TASK run on Si vacancy near the pseudomorphic Si/Si0.75Ge0.25(001) interface, depth 2.1 Å in Si0.75Ge0.25 from interface 1, 4 Si nearest neighbours (remark: one site in one model; shallow levels aren't counted; a nearby site is lower; a lower state of another sort isn't counted) finished: stable charge with the Fermi level at the VBM of Si0.75Ge0.25 = 0.00 e, stable charge with the Fermi level at the CBM of Si0.75Ge0.25 = -2 e
TASK run on a Si vacancy near the interface of SiO2 on relaxed Si0.75Ge0.25(001), 1.2 Å into the Si0.75Ge0.25 from interface 1, at a site bonded to 1 Ge + 1 O + 2 Si (remark: one site in one model; shallow levels aren't counted; includes a wider rearrangement of the stack; its rebonding leaves an atom further out short of a bond) finished: stable charge with the Fermi level at the VBM of Si0.75Ge0.25 = 0.00 e, stable charge with the Fermi level at the CBM of Si0.75Ge0.25 = -1 e